Computed values

- Cu substituting for Ir at the Σ3 (112)[1-10] symmetric tilt grain boundary in CsCl-type IrAl, one solute atom per 0.88 nm²: PBEsol (remark: not checked against measurements) ΔE_seg for the lowest-energy segregation site, bulk IrAl substitutional reference (negative = attractive) -0.48 eV